Calculated properties

Au in Im-3m, Re substituting for Au, 1 in 32
functional: BEEF-vdW
DOS near E_F (about ±0.4 eV): 0.333 states/eV per atom
spin polarization around the Fermi energy: 3.17 %
net μ_spin per cell: 2.629 μB
maximum local spin moment: 2.138 μB

MgGe2SnSe4 in Cmmm
functional: PET-OMat-S (machine-learned potential)
V/N: 23.8 Å³/atom

C40 TiSi2 in P6222, (0001) surface, 6.5 Å film
functional: HSE03
remark: doubtful: it includes the strain energy of another functional's geometry
γ_surf: 2.07 J/m2

Mg8Ag2In(010) in Imm2, 21.3 Å thick
functional: WC
remark: doubtful: it includes the strain energy of another functional's geometry
γ_surf: 0.78 J/m2

NaH3PNO3 in P63, Sr incorporated on the Na sublattice, 1 in every 6 substituted
functional: DFT (r2SCAN)
cell length a: 5.799 Å
mean dopant–neighbour distance over the 6 closest atoms: 2.482 Å
atomic volume change ΔΩ/Ω_0: 6.853 %

Na6LaLuAs4 in C2/m
functional: PBEsol+D3(BJ)
remark: doubtful
m_e*: 0.15 m₀

Fe5GaAl2 in I4/mmm
functional: r2SCAN-L
DOS near E_F (about ±0.4 eV): 1.002 states/eV per atom
spin polarization around the Fermi energy: -35.72 %
maximum local spin moment: 2.319 μB

ordered GaTe0.5Se0.5 in Pnma, nanosheet, 2 monolayers
functional: PET-OMat-S+D3(BJ) (machine-learned potential)
cleavage energy: 0.29 J/m2

Sc3As2S(010) in Immm, 8.0 Å thick
functional: MS-PBEl
remark: doubtful: it includes the strain energy of another functional's geometry
γ_surf: 0.59 J/m2

ordered LaNiGe0.5Si0.5 in P-6m2, neutral Ge-site vacancy, supercell size: 24 atoms, reference: pure elements
functional: DFT (r2SCAN)
ΔE_f: 2.83 eV

SnGe3SeTe3 in Cm, neutral Te vacancy (next to 4 Ge and 2 Sn), 48-atom cell, from the pure elements
functional: hybrid DFT (HSE06)
ΔE_f: 2.17 eV

PtNi2CuAl2(110) in P4mm, 6.2 Å thick
functional: DFT (r2SCAN)
workfunction: 4.98 eV

ordered Ga0.75Al0.25P0.75Sb0.25 in Amm2
functional: hybrid DFT (HSE06)
theoretical largest energy gap near the Fermi level: 0.831 eV
theoretical HOMO-LUMO gap: 0.831 eV

CrCo3 in P63/mmc, neutral Co-site vacancy, calculated in a cell of 24 atoms
functional: DFT-PBEsol
remark: doubtful
mean outward NN displacement Δr around the defect: -0.027 Å
maximum host-atom displacement Δr_max: 0.066 Å

Cd5ZnS2Te4 in P3m1, neutral Cd interstitial, 48-atom cell, from the pure elements
functional: PET-OMAD-S+D3(BJ) (machine-learned potential)
ΔE_f: 1.65 eV

CsIF6 (cesium hexafluoroiodate(V)) in R-3, (11-20) face, 16.2 Å thick
functional: HLE16
electron affinity χ: 5.53 eV